Calculated properties

formula, space group, system, measured, method, result
BrISn, -, sheet, -, PBE, calculated E_gap 2.21 eV
CNbPV, P-6m2, (10-10) in-plane biaxial strain of -2.4%, -, PET-MAD-S 1.6 (machine-learned potential), volume per atom 12.0 A^3/atom
ordered W0.5Mo0.5, Ama2, +1.2% uniaxial deformation along [010], -, PET-OMat-S (machine-learned potential), volume per atom 16.3 A^3/atom
AuPd, R-3m, (10-10) in-plane biaxial strain of -1.5%, -, r²SCAN+rVV10, volume per atom 15.9 A^3/atom
lanthanum oxide, P-3m1, keeping the Y2O3 lattice, "La2O3 (C-form, Ia-3): optical gap = 5.6 eV (film, onset of strong absorption, UV absorption edge)", HSE06@PBE, calculated Eg (direct) 5.524 eV
magnesium metastannate, R32, +2.4% uniaxial deformation along [11-20], -, PET-OMat-S (machine-learned potential), volume per atom 11.8 A^3/atom
CuSe2Zn, Pmc2_1, -, -, PBEsol, average DOS within approximately ±0.2 eV of the Fermi level 0.574 states/eV per atom
Cr2NbO8Ti, Cmmm, under an applied pressure of 4 GPa, -, r2SCAN, calculated E_gap 0.00 eV